Computed values

| compound | case | theory | remark | result |
|---|---|---|---|---|
| α-cristobalite SiO2(101) with 4.9 Si-H per nm² | etch step (*O)3SiH + HF(g) → (*O)3SiF + H2(g) (HF replacing H), 1.63 nm² cell | HSE06-D3(BJ)//r²SCAN+rVV10 with a CCSD(T) cluster correction | not checked against measurements | E_ads = E(surface + reactant) − E(surface) − E(reactant) -0.23 eV; E(separated products) − E(separated reactants) -1.44 eV; energy change on forming the adsorbed products from the separated reactants -1.51 eV; desorption energy E_des of the volatile product 0.07 eV |
| hydroxyl-terminated α-Al2O3(0001), 15.3 bridging OH per nm² | reaction O-H* + Ru(EtCp)2 → O-Ru(EtCp)* + EtCpH (first ligand exchange), 1.37 nm² cell | r²SCAN+rVV10 | not checked against measurements | adsorption energy before reaction, E(adsorbed) − E(separated) -1.06 eV; energy of reaction between isolated reactants and isolated products 1.37 eV; reaction energy from separated reactants to separated products, best site found 1.32 eV; pre-desorption reaction energy, from separated reactants to adsorbed products 2.06 eV |
| Si(111), with one Cl on each top Si atom | etch step Cl(g) → Cl (on the site's own Si), with the surface's Si-Si and Si-Si (the named bond) parted (the first reaction of Cl• near the Si-Si back bond of (*Si)2SiCl2; once the site has reacted with 1 Cl2), 1.15 nm² cell | r²SCAN+rVV10 | not checked against measurements; an adsorbed atom starts beneath the surface; includes the strain of a crowded layer; without the halogen atom's spin-orbit coupling | E_ads of the reactant prior to reaction (more negative = stronger binding) -0.40 eV |
| clean Si(001)-(2×1) with one Ge atom in the nearest equivalent top-layer site not bonded to the reaction site | reaction Si2H6(g) → Si2H5* + H* (dissociative adsorption) at the two atoms of one dimer (bare Si and bare Si), 2.36 nm² cell | RPBE//r²SCAN+rVV10 | not checked against measurements | adsorption energy before reaction, E(adsorbed) − E(separated) 0.13 eV; overall reaction energy, from the separated reactants to the product -1.57 eV |